Compound & System & Functional & Remark & Result \\
\hline
clean Si(001)-(2×1) surface & band of the bend of SiH bonded to two Cl and Ge (the higher in wavenumber of 2 such; one mode per cell) at the reacting site after the step SiH2Cl2(g) → SiHCl2* + H* (at the two atoms of one dimer (bare Si and bare Ge)), cell area 2.4 nm² & r2SCAN+rVV10 & not checked against measurements; the product may have lower forms & infrared intensity (per cell, field normal to the surface) 0.5 km/mol \\
amorphous SiO2 with 4.1 OH/nm² & band of the Si-O stretch of O bonded to Hf and Si (the lower in wavenumber of 2 such; 3 modes per cell) at the reacting site after the step O-H* + (O)2Hf(NEtMe)2* → (O)3Hf(NEtMe)* + HNEtMe (earlier: Hf(NEtMe)4 binds at O-H and loses NEtMe as HNEtMe, then the grafted group loses NEtMe as HNEtMe to another O-H), cell area 1.5 nm² & DFT-PBEsol & not checked against measurements; one small patch, and a learned potential made the glass; the product may have lower forms; rough, from few k-points & infrared intensity (per cell, summed over both in-plane directions) 2300 km/mol \\